When an ordered monolayer of the sulfonic acid C18H38O3S (R-SO3H → RSO3* + H*, R = octadecyl, H* on a surface anion) on uncoated AlN(101̄0) substrate (areal density 4.32 nm⁻², 2-molecule supercell) is calculated with r2SCAN+rVV10 on rev-vdW-DF2 geometries (remark: this kind of calculation missed its lab check; such changes were mostly too negative), the vacuum level shift ΔE_vac on coating, excluding band bending is -0.68 eV.

We ran r2SCAN+rVV10 on rev-vdW-DF2 geometries on an ordered monolayer of the aminosilane C14H16F17NSi (O-H* + R-SiMe2(NMe2) → O-SiMe2R* + HNMe2, R = 1H,1H,2H,2H-perfluorodecyl) on hydroxylated α-Al2O3(1-102), with 4.1 terminal OH and 4.1 bridging OH per nm² (2.05 molecules per nm², 1 per cell) (remark: this kind of calculation missed its lab check; such changes were mostly too negative) and found that its vacuum level shift ΔE_vac on coating, excluding band bending is 0.54 eV.

When an ordered monolayer of the amine C10H6F17N (R-NH2 → RNH2*, R = 1H,1H,2H,2H-perfluorodecyl) on bare rutile GeO2(110) (2.8 molecules per nm², 1 per cell) is calculated with rev-vdW-DF2 (remark: this kind of calculation missed its lab check; sensitive to the slab's thickness; such changes were mostly too negative), the vacuum level shift ΔE_vac on coating, excluding band bending is -1.38 eV.

We ran rev-vdW-DF2 on an ordered monolayer of the alkyne C14H26 (R-C≡CH → RCC* + ½ H2, R = dodecyl) on bare Ta(110) (4.35 molecules per nm², 1 per cell) (remark: this kind of calculation missed its lab check; such changes were mostly too negative) and found that its work function change upon coating is -0.94 eV.

We ran BEEF-vdW on rev-vdW-DF2 geometries on an ordered monolayer of the alkyne C14H26 (R-C≡CH → RCC* + ½ H2, R = dodecyl) on clean Rh(111) (areal density 4.6 nm⁻², 2-molecule supercell) (remark: this kind of calculation missed its lab check; such changes were mostly too negative) and found that its work function change upon coating is -1.29 eV.

When an ordered monolayer of the amine C10H6F17N (R-NH2 → RNH2*, R = 1H,1H,2H,2H-perfluorodecyl) on uncoated Cu₂O(111) substrate (areal density 2.15 nm⁻², 2-molecule supercell) is calculated with optB88-vdW on rev-vdW-DF2 geometries (remark: this kind of calculation missed its lab check; such changes were mostly too negative; a non-stoichiometric surface may be more stable; includes a rearrangement of the surface), the vacuum level shift ΔE_vac on coating, excluding band bending is -1.38 eV.

We ran optB88-vdW on rev-vdW-DF2 geometries on an ordered monolayer of the thiol C12H10S (R-SH → RS* + ½ H2, R = biphenyl-4-yl) on clean Co(0001) (areal density 3.81 nm⁻², 2-molecule supercell) (remark: this kind of calculation missed its lab check; such changes were mostly too negative; noisy by about 0.05 eV) and found that its work function change upon coating is -1.42 eV.

When an ordered monolayer of the phosphonic acid C11H25O4P (R-PO(OH)2 → RPO3H* + ½ H2, R = 11-hydroxyundecyl) on uncoated RuAl(110) substrate (areal density 3.19 nm⁻², 2-molecule supercell) is calculated with rev-vdW-DF2 (remark: this kind of calculation missed its lab check; r2SCAN+rVV10's magnetism here may be an artefact; such changes were mostly too negative), the work function change upon coating is -0.68 eV.

We ran optB88-vdW on rev-vdW-DF2 geometries on an ordered monolayer of the phosphonic acid C6H7O3P (R-PO(OH)2 → RPO3H* + H*, R = phenyl, H* on a surface anion) on uncoated MgO(100) substrate (areal density 3.79 nm⁻², 2-molecule supercell) (remark: this kind of calculation missed its lab check; such changes were mostly too negative; protons moved, so the layer isn't quite the equation's product; the molecules pull a cation off the surface, and may etch it) and found that its vacuum level shift ΔE_vac on coating, excluding band bending is -0.70 eV.

When an ordered monolayer of the phosphonic acid C11H25O4P (R-PO(OH)2 → RPO3H* + ½ H2, R = 11-hydroxyundecyl) on clean Ir(111) (areal density 3.93 nm⁻², 1-molecule supercell) is calculated with r2SCAN+rVV10 on rev-vdW-DF2 geometries (remark: this kind of calculation missed its lab check; such changes were mostly too negative), the work function change upon coating is -1.90 eV.

We ran BEEF-vdW on rev-vdW-DF2 geometries on an ordered monolayer of the phosphonic acid C6H7O3P (R-PO(OH)2 → RPO3H* + ½ H2, R = phenyl) on uncoated NiAl(110) substrate (areal density 3.46 nm⁻², 2-molecule supercell) (remark: this kind of calculation missed its lab check; such changes were mostly too negative) and found that its work function change upon coating is -1.81 eV.

When an ordered monolayer of the phosphonic acid C6H7O3P (R-PO(OH)2 → RPO3H* + H*, R = phenyl, H* on a surface anion) on uncoated beta-Ga₂O₃(010) (areal density 1.46 nm⁻², 1-molecule supercell) is calculated with optB88-vdW on rev-vdW-DF2 geometries (remark: this kind of calculation missed its lab check; such changes were mostly too negative; protons moved, so the layer isn't quite the equation's product), the vacuum level shift ΔE_vac on coating, excluding band bending is 0.69 eV.

When an ordered monolayer of the sulfonic acid C4H10O3S (R-SO3H → RSO3* + ½ H2, R = butyl) on clean Au(111) (areal density 3.92 nm⁻², 2-molecule supercell) is calculated with r2SCAN+rVV10 on rev-vdW-DF2 geometries (remark: this kind of calculation missed its lab check; such changes were mostly too negative; without the herringbone reconstruction), the work function change upon coating is -0.14 eV.

We ran r2SCAN+rVV10 on rev-vdW-DF2 geometries on an ordered monolayer of the amine C10H6F17N (R-NH2 → RNH2*, R = 1H,1H,2H,2H-perfluorodecyl) on bare tetragonal SrTiO3(001), SrO-ended (2.2 molecules per nm², 2 per cell) (remark: this kind of calculation missed its lab check; such changes were mostly too negative) and found that its vacuum level shift ΔE_vac on coating, excluding band bending is -0.20 eV.

We ran BEEF-vdW on rev-vdW-DF2 geometries on an ordered monolayer of the sulfonic acid C8H18O3S (R-SO3H → RSO3* + H*, R = octyl, H* on a surface anion) on unpassivated (101̄0) face of wurtzite ZnO (areal density 2.98 nm⁻², 1-molecule supercell) (remark: this kind of calculation missed its lab check; such changes were mostly too negative) and found that its vacuum level shift ΔE_vac on coating, excluding band bending is 0.22 eV.

When an ordered monolayer of the thiol C11H25NS (R-SH → RS* + H*, R = 11-aminoundecyl, H* on a surface anion) on bare monoclinic ZrO2(-111) (2.25 molecules per nm², 1 per cell) is calculated with optB88-vdW on rev-vdW-DF2 geometries (remark: this kind of calculation missed its lab check; such changes were mostly too negative), the vacuum level shift ΔE_vac on coating, excluding band bending is -1.38 eV.

We ran BEEF-vdW on rev-vdW-DF2 geometries on an ordered monolayer of the phosphonic acid C2H7O3P (R-PO(OH)2 → RPO3H* + H*, R = ethyl, H* on a surface anion) on unpassivated (110) face of rutile-structured TiO₂ (areal density 3.49 nm⁻², 2-molecule supercell) (remark: this kind of calculation missed its lab check; sensitive to the slab's thickness; such changes were mostly too negative; protons moved, so the layer isn't quite the equation's product) and found that its vacuum level shift ΔE_vac on coating, excluding band bending is -1.58 eV.

We ran optB88-vdW on rev-vdW-DF2 geometries on an ordered monolayer of the phosphonic acid C2H7O3P (R-PO(OH)2 → RPO3H* + ½ H2, R = ethyl) on clean Ag(111) (areal density 3.97 nm⁻², 2-molecule supercell) (remark: this kind of calculation missed its lab check; such changes were mostly too negative; noisy by about 0.05 eV) and found that its work function change upon coating is -0.62 eV.

We ran BEEF-vdW on rev-vdW-DF2 geometries on an ordered monolayer of the alcohol C8H18O (R-OH → RO* + H*, R = octyl, H* on a surface anion) on unpassivated (110) face of rutile-structured SnO₂ (areal density 2.33 nm⁻², 1-molecule supercell) (remark: this kind of calculation missed its lab check; sensitive to the slab's thickness; such changes were mostly too negative) and found that its vacuum level shift ΔE_vac on coating, excluding band bending is -1.19 eV.

We ran rev-vdW-DF2 on an ordered monolayer of the phosphonic acid C18H39O3P (R-PO(OH)2 → RPO3H* + H*, R = octadecyl, H* on a surface anion) on uncoated RuO₂(110) substrate (areal density 5.1 nm⁻², 2-molecule supercell) (remark: this kind of calculation missed its lab check; r2SCAN+rVV10's magnetism here may be an artefact; such changes were mostly too negative; not every molecule is bonded to the surface; protons moved, so the layer isn't quite the equation's product; without spin, though the layer may be magnetic) and found that its work function change upon coating is -0.83 eV.

When an ordered monolayer of the amine C4H11N (R-NH2 → RNH2*, R = butyl) on bare tetragonal W2N(001), of the β-Mo2N type (5.46 molecules per nm², 1 per cell) is calculated with optB88-vdW on rev-vdW-DF2 geometries (remark: this kind of calculation missed its lab check; such changes were mostly too negative; noisy by about 0.05 eV; its size may be too small, as electrons can leak through the layer), the work function change upon coating is -2.54 eV.

We ran optB88-vdW on rev-vdW-DF2 geometries on an ordered monolayer of the thiol C12H26S (R-SH → RS* + ½ H2, R = dodecyl) on clean Re(0001) (areal density 3.81 nm⁻², 1-molecule supercell) (remark: this kind of calculation missed its lab check; such changes were mostly too negative; noisy by about 0.05 eV) and found that its work function change upon coating is -1.67 eV.

When an ordered monolayer of the carboxylic acid C12H25NO2 (R-COOH → RCOO* + ½ H2, R = 11-aminoundecyl) on clean Ni(111) (areal density 4.81 nm⁻², 1-molecule supercell) is calculated with rev-vdW-DF2 (remark: this kind of calculation missed its lab check; such changes were mostly too negative), the work function change upon coating is -2.42 eV.

When an ordered monolayer of the thiol C10H5F17S (R-SH → RS* + ½ H2, R = 1H,1H,2H,2H-perfluorodecyl) on bare TiC(100) (2.68 molecules per nm², 1 per cell) is calculated with BEEF-vdW on rev-vdW-DF2 geometries (remark: this kind of calculation missed its lab check; such changes were mostly too negative), the work function change upon coating is -0.04 eV.